Calculated properties

1. BaSn2O3 (space group C2), neutral Sn interstitial, 36-atom cell: DD-r2SCANH+SOC calculated gap between filled and empty levels 1.300 eV
2. Sb4Te3 (space group R-3m), Ru substituting for Sb (6-fold site), 1 in 16: HSE calculated gap between filled and empty levels 0.000 eV
3. rhombohedral bismuth(III) selenide, Re-on-Bi substitution (Re_Bi), 1/14 substitution: SCAN+rVV10 (remark: doubtful: the moment doesn't fit the electron count, so bands are partly filled on this k-mesh) calculated gap between filled and empty levels 0.000 eV
4. Hf3Ti2Se10 (space group P-3m1): r2SCAN+D3(BJ) calculated gap between filled and empty levels 0.173 eV
5. Ag₆TeO₆ (silver orthotellurate) (space group #148), neutral vacancy on the Ag sublattice (V_Ag), 26-atom simulation cell: GGA-PBEsol calculated gap between filled and empty levels 0.000 eV
6. InGa₇As₃Sb₅ (space group #6): r2SCAN+D3(BJ) calculated gap between filled and empty levels 0.000 eV
7. delafossite YCuO₂ (space group #166), Ti-on-Y substitution (Ti_Y), 1/7 substitution: PBEsol+U calculated gap between filled and empty levels 1.784 eV
8. La₂BiSbTe₂ (space group #115), W-on-Bi substitution (W_Bi), 1/4 substitution: HSE (remark: doubtful: the moment doesn't fit the electron count, so bands are partly filled on this k-mesh) calculated gap between filled and empty levels 0.000 eV, net spin moment of the cell 4.503 μB, largest spin moment on one atom 2.953 μB
9. In4PAs2Sb (space group I-4): SCAN+rVV10 calculated gap between filled and empty levels 0.000 eV
10. In₂Al₂BAs₅ (space group #160), neutral vacancy on the In sublattice (V_In) (site 2 of 2), 40-atom simulation cell: TM calculated gap between filled and empty levels 0.000 eV
11. Sr2GeO4 (space group P21/c), Pt substituting for Ge, 1 in 4: HISS calculated gap between filled and empty levels 2.468 eV, net spin moment of the cell 2 μB, largest spin moment on one atom 0.865 μB
12. In₆AlPSb₆ (space group #1), Pb-on-In substitution (Pb_In) (site 3 of 3), 1/12 substitution: r²SCAN (remark: doubtful: the moment doesn't fit the electron count, so bands are partly filled on this k-mesh) calculated gap between filled and empty levels 0.000 eV
13. PbCd₃Se₂Te₂ (space group #8), Sb-on-Se substitution (Sb_Se) (4-fold site), 1/8 substitution: LDA calculated gap between filled and empty levels 0.000 eV
14. Si₅Ge₄Sn (space group #8), neutral interstitial Ge (Geᵢ), 30-atom simulation cell: GGA-PBEsol calculated gap between filled and empty levels 0.000 eV
15. pyrite-type palladium pernitride, Ti-on-Pd substitution (Ti_Pd), 1/16 substitution: r2SCAN+D3(BJ) calculated gap between filled and empty levels 0.000 eV
16. RbInBiH (space group #160), neutral Bi-on-In antisite (Bi_In), 32-atom simulation cell: r2SCAN+D3(BJ) calculated gap between filled and empty levels 0.000 eV